Computed values

GFN1-xTB (tight binding) run on Si4SnGe3 in P2_1/m finished: energy of mixing from SiSn and SiGe in the R-3m structure = -75.30 meV/atom